Relaxed structures from a DFT study of Ti on Mg's site in Mg3CdTe4 (P-43m)

They can include metastable forms and reference structures, such as a clean host or a free molecule. Learned potentials proposed many of the starting structures, and made any amorphous part.

A periodic cell (Cd6Mg17Te24Ti, net moment 2 μB), relaxed in HSE06:
48
Lattice="6.4584 -6.4584 6.4584 6.4584 -6.4584 -6.4584 6.4584 12.9167 0" pbc="T T T"
Te 8.11 -4.836 -4.834
Te 11.294 -1.634 -4.829
Te 8.091 1.634 -4.824
Te 11.29 4.819 -4.826
Mg 9.697 -6.47 -3.223
Ti 6.462 -3.231 -3.229
Mg 9.7 0.005 -3.241
Mg 6.457 3.228 -3.229
Mg 12.919 3.219 -3.232
Mg 9.684 6.447 -3.24
Te 11.285 -4.825 -1.634
Te 8.112 -1.628 -1.628
Te 14.558 -1.642 -1.637
Te 4.824 1.632 -1.634
Te 11.285 1.628 -1.633
Te 8.098 4.819 -1.638
Te 14.552 4.816 -1.637
Te 11.27 8.081 -1.627
Cd 12.92 -6.457 -0.006
Mg 9.697 -3.238 0.01
Mg 16.15 -3.233 0.002
Cd 6.462 -0.001 -0.003
Cd 12.923 -0.009 -0.007
Mg 3.239 3.235 -0.006
Mg 9.688 3.224 -0.003
Mg 16.142 3.219 -0.005
Cd 12.917 6.448 -0.004
Cd 6.466 6.457 -0.01
Mg 9.681 9.689 0.008
Te 11.27 -8.084 1.626
Te 8.089 -4.829 1.63
Te 4.828 -1.636 1.631
Te 11.287 -1.634 1.633
Te 8.093 1.632 1.631
Te 14.548 1.628 1.632
Te 11.28 4.821 1.628
Te 8.095 8.083 1.634
Mg 9.678 -6.453 3.234
Mg 6.461 -3.23 3.227
Mg 9.689 -0.001 3.223
Mg 6.462 3.226 3.227
Mg 12.912 3.225 3.224
Mg 9.692 6.454 3.229
Te 4.829 -4.826 4.822
Te 8.097 -1.634 4.82
Te 11.281 1.629 4.823
Te 14.55 4.816 4.821
Cd 12.922 6.451 6.451

A periodic cell (Cd6Mg17Te24Ti, charge -1, net moment 3 μB), relaxed in HSE06:
48
Lattice="6.4584 -6.4584 6.4584 6.4584 -6.4584 -6.4584 6.4584 12.9167 0" pbc="T T T"
Te 8.157 -4.862 -4.835
Te 11.284 -1.628 -4.825
Te 8.1 1.617 -4.825
Te 11.28 4.836 -4.828
Ti 6.446 -3.209 -3.355
Mg 9.707 -6.469 -3.225
Mg 12.917 -3.222 -3.228
Mg 9.669 -0.026 -3.194
Mg 6.461 3.21 -3.231
Mg 12.916 3.24 -3.236
Mg 9.717 6.482 -3.194
Te 4.851 -4.794 -1.657
Te 8.088 -1.675 -1.653
Te 11.287 -11.283 -1.621
Te 11.29 -4.809 -1.638
Te 14.552 -1.632 -1.623
Te 4.842 1.618 -1.639
Te 11.285 1.638 -1.636
Te 8.101 4.812 -1.639
Te 14.538 4.83 -1.644
Te 8.09 11.256 -1.637
Cd 12.889 -6.473 0.001
Mg 3.267 -3.247 -0.019
Mg 9.662 -3.227 -0.012
Mg 16.149 -3.233 0.013
Cd 0.045 0.011 0.008
Cd 6.513 -0.036 -0.031
Cd 12.906 -0.004 0.009
Mg 3.247 3.203 -0.004
Mg 9.69 3.224 0.013
Mg 16.126 3.24 -0.01
Cd 6.48 6.448 0.007
Cd 12.869 6.477 -0.029
Te 11.204 -8.044 1.601
Te 8.077 -4.827 1.631
Te 4.843 -1.639 1.629
Te 11.28 -1.644 1.646
Te 14.552 1.622 1.637
Te 8.102 8.095 1.641
Te 8.097 1.641 1.651
Te 11.279 4.806 1.655
Mg 9.666 -6.452 3.239
Mg 6.459 -3.232 3.22
Mg 9.683 -0.005 3.237
Mg 12.917 3.214 3.233
Mg 9.698 6.459 3.238
Te 8.098 -1.644 4.834
Te 11.288 1.62 4.84

A periodic cell (Cd6Mg17Te24Ti, charge -2, net moment 2 μB), relaxed in HSE06:
48
Lattice="6.4584 -6.4584 6.4584 6.4584 -6.4584 -6.4584 6.4584 12.9167 0" pbc="T T T"
Cd 6.468 -6.395 -6.421
Te 8.17 -4.873 -4.823
Te 11.251 4.886 -4.844
Ti 6.551 -2.991 -3.426
Mg 9.515 -0.063 -3.364
Mg 12.858 3.242 -3.271
Mg 12.819 -3.285 -3.177
Mg 9.687 6.548 -3.247
Mg 9.778 -6.381 -3.146
Te 4.879 -4.701 -1.751
Te 14.546 -1.597 -1.714
Te 11.224 1.604 -1.727
Te 14.498 4.84 -1.709
Te 8.105 4.888 -1.66
Te 11.268 -11.242 -1.638
Te 4.819 1.671 -1.608
Te 11.44 -4.953 -1.517
Te 8.153 -1.625 -1.512
Cd 6.444 -6.388 -0.095
Mg 9.785 -3.334 -0.058
Mg 3.251 -3.177 -0.079
Cd 12.858 -0.019 -0.078
Mg 9.693 3.242 -0.068
Mg 16.125 -3.166 -0.036
Cd 6.48 0.016 0.013
Mg 16.045 3.249 -0.026
Mg 3.155 3.327 0.008
Cd 6.469 6.498 -0.015
Cd 13.934 -7.562 1.095
Te 11.003 -8.037 1.592
Te 8.048 -4.803 1.598
Te 14.539 -4.656 1.59
Te 4.786 -1.604 1.614
Te 11.288 -1.635 1.605
Te 14.466 1.618 1.591
Te 8.093 1.72 1.614
Te 4.889 4.854 1.615
Te 11.272 4.875 1.567
Te 8.109 8.163 1.59
Mg 9.632 -6.393 3.248
Mg 6.449 -3.182 3.185
Mg 12.913 -3.206 3.229
Mg 9.682 0.024 3.152
Mg 12.892 3.273 3.183
Mg 9.691 6.51 3.191
Te 8.107 -1.602 4.678
Te 11.274 1.671 4.792
Te 14.484 4.857 4.819

A periodic cell (Cd6Mg17Te24Ti, charge -4, net moment 2 μB), relaxed in HSE06:
48
Lattice="6.4584 -6.4584 6.4584 6.4584 -6.4584 -6.4584 6.4584 12.9167 0" pbc="T T T"
Te 11.29 4.773 -4.989
Te 8.096 -4.931 -4.786
Te 11.197 -1.551 -4.725
Mg 9.839 -6.588 -3.272
Ti 6.475 -3.237 -3.231
Mg 12.887 -3.197 -3.21
Mg 9.507 0.138 -3.045
Mg 6.52 3.018 -3.046
Mg 12.874 3.421 -3.049
Mg 9.896 6.301 -3.047
Te 8.319 -8.088 -1.561
Te 11.246 -4.789 -1.632
Te 4.749 -4.616 -1.614
Te 8.195 -1.856 -1.608
Te 14.512 -1.566 -1.637
Te 4.615 1.602 -1.569
Te 7.996 4.879 -1.552
Te 8.15 11.217 -1.638
Te 11.404 1.559 -1.548
Cd 7.578 1.08 -1.075
Cd 11.815 5.359 -1.079
Mg 16.155 -3.244 -0.177
Cd 12.888 -6.459 -0.101
Mg 9.692 3.214 -0.01
Mg 9.745 -9.715 0.088
Mg 3.197 3.229 0.088
Mg 9.618 -3.369 0.167
Mg 3.323 -3.113 0.166
Cd 12.928 -0.058 0.155
Cd 6.472 6.494 0.152
Te 7.893 -4.996 1.515
Te 14.562 -4.796 1.474
Te 5.045 -1.484 1.52
Te 11.301 -8.013 1.671
Te 11.322 -1.759 1.742
Te 14.659 1.528 1.735
Te 8.076 8.196 1.742
Te 8.127 1.655 1.805
Te 11.267 4.776 1.798
Mg 6.47 -3.241 3.071
Mg 9.553 -6.358 3.18
Mg 12.963 3.172 3.243
Mg 9.685 -0.073 3.263
Mg 9.712 6.505 3.262
Te 4.874 -4.778 4.837
Te 8.067 -1.708 4.837
Te 11.342 1.542 4.818
Cd 6.512 -6.487 6.355

A periodic cell (Cd6Mg17Te24Ti, charge -3, net moment 3 μB), relaxed in HSE06:
48
Lattice="6.4584 -6.4584 6.4584 6.4584 -6.4584 -6.4584 6.4584 12.9167 0" pbc="T T T"
Cd 6.519 -6.38 -6.419
Te 8.165 -4.872 -4.773
Te 11.269 4.894 -4.849
Ti 6.522 -2.969 -3.463
Mg 9.461 -0.123 -3.382
Mg 12.864 3.241 -3.266
Mg 12.825 -3.282 -3.167
Mg 6.444 3.26 -3.205
Mg 9.718 6.569 -3.236
Mg 9.773 -6.387 -3.136
Te 4.905 -4.652 -1.801
Te 14.542 -1.589 -1.7
Te 11.204 1.591 -1.746
Te 14.494 4.834 -1.704
Te 8.129 4.893 -1.657
Te 11.274 -11.243 -1.631
Te 4.795 1.685 -1.593
Te 11.443 -4.944 -1.513
Te 8.127 -1.669 -1.515
Mg 9.763 -3.335 -0.058
Mg 3.279 -3.192 -0.101
Cd 12.849 -0.001 -0.074
Mg 9.703 3.233 -0.057
Cd 12.833 6.537 -0.121
Mg 16.133 -3.152 -0.026
Cd 6.497 0.009 -0.006
Mg 3.11 3.335 0.049
Mg 16.055 3.265 -0.02
Cd 6.488 6.488 0.004
Cd 13.935 -7.546 1.06
Te 11.014 -7.985 1.543
Te 8.044 -4.827 1.587
Te 14.544 -4.62 1.61
Te 4.78 -1.604 1.609
Te 11.293 -1.633 1.61
Te 14.472 1.622 1.594
Te 8.095 1.732 1.625
Te 4.902 4.844 1.621
Te 11.261 4.84 1.604
Te 8.129 8.162 1.599
Mg 9.684 0.028 3.145
Mg 9.639 -6.403 3.243
Mg 6.446 -3.199 3.151
Mg 12.886 3.252 3.198
Mg 9.702 6.503 3.207
Te 8.109 -1.618 4.637
Te 11.276 1.653 4.816
Te 14.489 4.835 4.808

A periodic cell (Cd6Mg17Te24Ti, charge +2), relaxed in DD-RSH-CAM:
48
Lattice="6.4584 -6.4584 6.4584 6.4584 -6.4584 -6.4584 6.4584 12.9167 0" pbc="T T T"
Te 11.309 -1.662 -4.805
Te 8.087 1.657 -4.781
Te 11.293 4.796 -4.781
Te 7.982 -4.747 -4.731
Mg 9.732 0.015 -3.295
Mg 9.65 6.439 -3.295
Mg 9.71 -6.492 -3.167
Ti 6.458 -3.229 -3.225
Mg 12.934 3.168 -3.228
Te 4.935 -4.741 -1.716
Te 7.987 -1.723 -1.718
Te 11.297 -4.841 -1.636
Te 14.576 -1.649 -1.635
Te 11.274 1.601 -1.641
Te 4.802 1.671 -1.631
Te 8.109 4.847 -1.644
Te 14.579 4.783 -1.631
Cd 13.038 -6.398 -0.049
Mg 9.731 -3.285 0.017
Mg 3.191 -3.18 0.016
Mg 16.15 -3.234 0.01
Cd 19.263 -0.071 -0.05
Cd 12.937 -0.016 -0.017
Mg 16.134 3.15 -0.003
Mg 9.69 3.224 -0.04
Mg 3.247 3.302 -0.003
Cd 6.45 6.462 -0.017
Cd 6.542 -6.54 0.051
Cd 6.378 0.07 0.05
Te 8.114 -4.833 1.634
Te 4.804 -1.632 1.638
Te 11.261 -1.632 1.603
Te 8.121 1.615 1.604
Te 11.256 4.836 1.605
Te 8.118 8.084 1.604
Te 11.394 -8.172 1.725
Te 14.53 1.655 1.652
Mg 6.46 -3.233 3.217
Mg 12.903 -3.174 3.229
Mg 9.705 0.001 3.22
Mg 6.511 3.21 3.226
Mg 12.865 3.239 3.225
Mg 9.674 6.452 3.221
Mg 9.667 -6.428 3.292
Te 4.825 -4.815 4.801
Te 8.099 -1.653 4.8
Te 11.264 1.637 4.827
Te 14.54 4.832 4.818

A periodic cell (Cd6Mg17Te24Ti, charge +1, net moment 1 μB), relaxed in DD-RSH-CAM:
48
Lattice="6.4584 -6.4584 6.4584 6.4584 -6.4584 -6.4584 6.4584 12.9167 0" pbc="T T T"
Te 8.063 -4.772 -4.817
Te 11.29 -1.646 -4.813
Te 8.091 1.641 -4.804
Te 11.287 4.811 -4.804
Mg 9.699 -0.002 -3.254
Mg 9.682 6.454 -3.252
Mg 9.688 -6.466 -3.204
Ti 6.458 -3.229 -3.228
Mg 12.919 3.196 -3.229
Te 4.856 -4.768 -1.639
Te 11.287 -4.832 -1.639
Te 8.067 -1.696 -1.641
Te 14.567 -1.647 -1.637
Te 11.274 1.612 -1.639
Te 4.819 1.65 -1.638
Te 8.106 4.834 -1.641
Te 14.562 4.801 -1.644
Cd 6.503 -6.5 0.023
Cd 12.976 -6.432 -0.029
Mg 9.72 -3.266 0.023
Mg 3.201 -3.2 0.024
Mg 16.149 -3.234 0.007
Cd 6.42 0.031 0.024
Cd 12.93 -0.012 -0.01
Mg 9.691 3.225 -0.022
Mg 16.132 3.179 -0.019
Mg 3.247 3.272 -0.017
Cd 6.454 6.458 -0.009
Te 11.313 -8.147 1.64
Te 8.109 -4.837 1.642
Te 4.808 -1.627 1.645
Te 11.279 -1.637 1.626
Te 8.104 1.63 1.619
Te 14.549 1.639 1.645
Te 11.275 4.822 1.618
Te 8.102 8.087 1.629
Mg 6.459 -3.232 3.22
Mg 12.917 -3.204 3.229
Mg 9.698 0.003 3.218
Mg 6.481 3.223 3.226
Mg 12.897 3.227 3.226
Mg 9.683 6.448 3.219
Mg 9.691 -6.453 3.255
Te 8.094 -8.092 4.816
Te 4.824 -4.826 4.803
Te 8.099 -1.641 4.8
Te 11.273 1.636 4.822
Cd 12.867 6.424 6.431

A periodic cell (Cd6Mg17Te24Ti, net moment 2 μB), relaxed in DD-RSH-CAM:
48
Lattice="6.4584 -6.4584 6.4584 6.4584 -6.4584 -6.4584 6.4584 12.9167 0" pbc="T T T"
Te 8.137 -4.856 -4.856
Te 11.287 -1.635 -4.826
Te 8.1 1.636 -4.823
Te 11.28 4.817 -4.824
Mg 9.705 -6.473 -3.227
Ti 6.46 -3.231 -3.229
Mg 9.706 0.011 -3.236
Mg 6.461 3.224 -3.233
Mg 12.916 3.225 -3.232
Mg 9.675 6.441 -3.236
Te 11.282 -4.817 -1.642
Te 8.142 -1.607 -1.608
Te 14.56 -1.644 -1.64
Te 4.827 1.634 -1.644
Te 11.287 1.64 -1.635
Te 8.094 4.807 -1.64
Te 14.553 4.816 -1.646
Te 11.239 8.059 -1.607
Cd 12.923 -6.452 -0.013
Mg 9.704 -3.234 0.015
Mg 16.149 -3.233 0
Cd 6.464 0.006 0.003
Cd 12.92 -0.009 -0.008
Mg 3.246 3.232 -0.012
Mg 9.689 3.225 -0.002
Mg 16.134 3.221 -0.011
Cd 12.917 6.441 0.003
Cd 6.465 6.456 -0.01
Mg 9.675 9.685 0.014
Te 11.242 -8.063 1.602
Te 8.09 -4.82 1.633
Te 4.828 -1.645 1.634
Te 11.288 -1.637 1.644
Te 8.1 1.641 1.64
Te 14.553 1.63 1.634
Te 11.277 4.81 1.641
Te 8.092 8.088 1.644
Mg 9.674 -6.448 3.23
Mg 6.46 -3.232 3.23
Mg 9.689 0 3.226
Mg 6.461 3.231 3.226
Mg 12.915 3.22 3.225
Mg 9.69 6.453 3.228
Te 8.101 -1.64 4.817
Te 11.279 1.634 4.82
Te 14.556 4.808 4.812
Te 11.279 8.092 4.819
Cd 12.92 6.444 6.445

A periodic cell (Cd6Mg17Te24Ti, charge -1, net moment 3 μB), relaxed in DD-RSH-CAM:
48
Lattice="6.4584 -6.4584 6.4584 6.4584 -6.4584 -6.4584 6.4584 12.9167 0" pbc="T T T"
Te 8.157 -4.857 -4.849
Te 11.287 -1.64 -4.819
Te 8.104 1.629 -4.821
Te 11.274 4.824 -4.823
Ti 6.447 -3.215 -3.312
Mg 9.711 -6.465 -3.221
Mg 9.69 -0.011 -3.216
Mg 6.459 3.219 -3.234
Mg 12.918 3.232 -3.238
Mg 9.694 6.468 -3.216
Te 4.833 1.626 -1.651
Te 14.55 4.822 -1.658
Te 11.292 -4.797 -1.65
Te 8.121 -1.652 -1.646
Te 14.555 -1.638 -1.627
Te 11.279 1.644 -1.638
Te 17.733 1.639 -1.63
Te 8.105 4.805 -1.639
Te 11.271 8.099 -1.646
Cd 12.902 -6.461 -0.014
Mg 3.249 -3.235 -0.012
Mg 9.677 -3.237 -0.006
Mg 16.148 -3.232 0.006
Cd 0.031 -0.003 -0.007
Cd 6.505 -0.015 -0.015
Cd 12.91 -0.007 0.01
Mg 3.257 3.215 -0.011
Mg 9.69 3.224 0.018
Mg 16.119 3.231 -0.014
Cd 6.477 6.45 0.008
Cd 12.879 6.455 -0.012
Te 11.209 -8.051 1.593
Te 8.088 -4.82 1.637
Te 4.832 -1.645 1.634
Te 11.268 -1.645 1.65
Te 14.548 1.636 1.644
Te 8.112 8.095 1.645
Te 8.108 1.651 1.661
Te 11.266 4.796 1.665
Mg 9.665 -6.455 3.242
Mg 6.459 -3.232 3.224
Mg 9.687 0.003 3.24
Mg 6.47 3.238 3.229
Mg 12.905 3.212 3.233
Mg 9.694 6.45 3.241
Te 8.109 -1.648 4.825
Te 11.285 1.624 4.84
Te 14.548 4.788 4.808

A periodic cell (Cd6Mg17Te24Ti, charge -2, net moment 2 μB), relaxed in DD-RSH-CAM:
48
Lattice="6.4584 -6.4584 6.4584 6.4584 -6.4584 -6.4584 6.4584 12.9167 0" pbc="T T T"
Cd 6.463 -6.403 -6.429
Te 8.192 -4.9 -4.837
Te 11.249 4.881 -4.841
Ti 6.548 -3.004 -3.411
Mg 9.516 -0.062 -3.371
Mg 12.857 3.239 -3.271
Mg 9.677 6.539 -3.252
Mg 12.825 -3.284 -3.178
Mg 9.785 -6.392 -3.142
Te 4.85 -4.724 -1.729
Te 14.55 -1.598 -1.717
Te 11.218 1.607 -1.73
Te 14.5 4.833 -1.716
Te 8.108 4.884 -1.66
Te 11.26 -11.239 -1.643
Te 4.814 1.677 -1.61
Te 11.439 -4.947 -1.52
Te 8.177 -1.611 -1.486
Cd 6.449 -6.398 -0.087
Mg 3.241 -3.174 -0.071
Cd 12.858 -0.019 -0.079
Mg 9.694 3.242 -0.069
Mg 9.793 -3.336 -0.045
Mg 16.128 -3.161 -0.041
Cd 6.478 0.025 0.022
Mg 3.154 3.336 0.008
Mg 16.041 3.25 -0.029
Cd 6.468 6.497 -0.016
Cd 13.928 -7.535 1.07
Te 10.989 -8.028 1.581
Te 8.05 -4.801 1.602
Te 14.549 -4.631 1.599
Te 4.783 -1.61 1.616
Te 11.29 -1.635 1.61
Te 14.468 1.623 1.593
Te 8.1 1.728 1.617
Te 4.893 4.849 1.619
Te 11.266 4.869 1.572
Te 8.11 8.164 1.597
Mg 9.685 0.027 3.147
Mg 9.63 -6.389 3.245
Mg 6.447 -3.184 3.182
Mg 12.911 -3.201 3.231
Mg 12.89 3.273 3.183
Mg 9.689 6.508 3.191
Te 8.116 -1.609 4.655
Te 11.271 1.675 4.788
Te 14.488 4.853 4.811

A periodic cell (Cd6Mg17Te24Ti, charge -4, net moment 2 μB), relaxed in DD-RSH-CAM:
48
Lattice="6.4584 -6.4584 6.4584 6.4584 -6.4584 -6.4584 6.4584 12.9167 0" pbc="T T T"
Te 11.284 4.767 -4.988
Te 8.12 -4.948 -4.808
Te 11.196 -1.554 -4.723
Mg 9.847 -6.588 -3.269
Ti 6.474 -3.237 -3.229
Mg 12.887 -3.197 -3.21
Mg 9.511 0.146 -3.046
Mg 6.522 3.018 -3.048
Mg 12.872 3.42 -3.05
Mg 9.891 6.294 -3.048
Te 8.326 -8.093 -1.571
Te 11.245 -4.784 -1.635
Te 4.715 -4.63 -1.594
Te 8.229 -1.843 -1.588
Te 14.514 -1.57 -1.642
Te 4.61 1.607 -1.578
Te 7.997 4.874 -1.552
Te 8.152 11.213 -1.642
Te 11.403 1.562 -1.549
Cd 7.566 1.073 -1.061
Cd 11.827 5.366 -1.065
Mg 16.155 -3.243 -0.182
Cd 12.896 -6.451 -0.108
Mg 9.693 3.214 -0.009
Mg 9.738 -9.718 0.082
Mg 3.204 3.232 0.083
Mg 9.626 -3.373 0.175
Mg 3.315 -3.108 0.173
Cd 12.928 -0.06 0.152
Cd 6.47 6.496 0.15
Te 7.895 -4.993 1.518
Te 14.567 -4.789 1.473
Te 5.043 -1.488 1.523
Te 11.277 -7.997 1.649
Te 11.32 -1.761 1.747
Te 14.66 1.531 1.737
Te 8.078 8.197 1.748
Te 8.132 1.661 1.813
Te 11.261 4.771 1.806
Mg 6.47 -3.241 3.071
Mg 9.546 -6.356 3.183
Mg 12.964 3.172 3.244
Mg 9.686 -0.073 3.263
Mg 9.711 6.505 3.263
Te 4.869 -4.773 4.832
Te 8.073 -1.712 4.832
Te 11.339 1.544 4.813
Cd 6.505 -6.495 6.348

A periodic cell (Cd6Mg17Te24Ti, charge -3, net moment 3 μB), relaxed in DD-RSH-CAM:
48
Lattice="6.4584 -6.4584 6.4584 6.4584 -6.4584 -6.4584 6.4584 12.9167 0" pbc="T T T"
Cd 6.497 -6.399 -6.434
Te 8.197 -4.897 -4.804
Te 11.262 4.878 -4.847
Ti 6.532 -2.976 -3.455
Mg 9.488 -0.105 -3.392
Mg 12.869 3.231 -3.269
Mg 9.694 6.552 -3.257
Mg 12.835 -3.286 -3.164
Mg 9.793 -6.404 -3.124
Te 4.841 -4.644 -1.801
Te 14.539 -1.594 -1.7
Te 11.199 1.6 -1.746
Te 14.517 4.815 -1.729
Te 8.138 4.879 -1.66
Te 11.272 -11.241 -1.631
Te 4.79 1.689 -1.61
Te 11.452 -4.946 -1.507
Te 8.162 -1.639 -1.501
Mg 3.249 -3.175 -0.079
Cd 12.852 -0.003 -0.074
Cd 12.831 6.508 -0.114
Mg 9.783 -3.341 -0.041
Mg 16.137 -3.153 -0.047
Cd 6.485 0.031 0.017
Mg 9.709 3.236 -0.047
Mg 3.128 3.344 0.034
Mg 16.049 3.258 -0.032
Cd 6.479 6.489 0.007
Cd 13.935 -7.508 1.031
Te 11.01 -7.975 1.53
Te 8.052 -4.809 1.593
Te 14.553 -4.61 1.612
Te 4.776 -1.613 1.614
Te 11.283 -1.63 1.619
Te 14.469 1.64 1.601
Te 8.103 1.739 1.629
Te 4.894 4.819 1.636
Te 11.247 4.826 1.627
Te 8.142 8.158 1.615
Mg 9.688 0.044 3.15
Mg 9.628 -6.393 3.241
Mg 6.443 -3.2 3.16
Mg 12.902 -3.19 3.249
Mg 12.866 3.252 3.203
Mg 9.701 6.49 3.215
Te 8.114 -1.618 4.635
Te 11.274 1.658 4.81
Te 14.486 4.835 4.799
